{"formula": "β-Si₃N₄(0001) passivated by 6.0 NH₂ and 6.0 NH per nm²", "case": "etch step (*N)2(*NH)Si(NH2) + HF(g) + H2O(g) → (*N)2SiF(NH2)···*NH2 + H2O(g) (HF adding across the Si-N back bond (to *NH), with H2O as the proton's relay), 1.50 nm² cell", "xc": "HSE06-D3(BJ)//r2SCAN+rVV10", "remark": "not checked against measurements", "ΔEco-ads of the two molecules prior to reaction (negative means binding) [eV]": -1.37, "energy of the separated products relative to the separated reactants [eV]": 0.61, "ΔE_rxn (separated reactants → separated products, most favourable site found) [eV]": 0.38, "energy of reaction from the isolated reactants to the adsorbed products, without desorption [eV]": -0.07}
{"formula": "α-cristobalite SiO₂ cut along the (101) plane and hydroxylated to 4.9 Q³ Si–OH groups per nm²", "case": "etch step (*O)3SiF + HF(g) + H2O(g) → (*O)2SiF2 + *OH + H2O(g) (HF breaking the Si-O back bond, with H2O as the proton's relay; biaxially strained by -4%), 1.50 nm² cell", "xc": "rev-vdW-DF2//r2SCAN+rVV10", "remark": "not checked against measurements", "pre-reaction coadsorption energy of the two molecules (negative values indicate binding) [eV]": -1.21, "E_rxn (non-interacting products minus non-interacting reactants) [eV]": 0.24, "reaction energy ΔE at the most favourable site found (isolated reactants to isolated products) [eV]": -0.42, "ΔE_rxn from isolated reactants to adsorbed products (before desorption) [eV]": -0.08}
{"formula": "H-terminated Ge(111) (one H per surface Ge atom)", "case": "etch step (*Ge)SiF3 + HF(g) + H2O(g) → *GeH + H2O(g) + SiF4(g) (HF breaking the last Si-Ge back bond, with H2O as the proton's relay), 1.25 nm² cell", "xc": "RPBE//r2SCAN+rVV10", "remark": "not checked against measurements", "pre-reaction coadsorption energy of the two molecules (negative values indicate binding) [eV]": -0.20}